Calculated properties

Compound, Method, Calculated minimum direct energy gap [eV], experimental value
LT-Mg2NiH4, HSE06, 2.62, "band gap = 1.68 eV (low-temperature monoclinic, powder, resistivity and reflection)"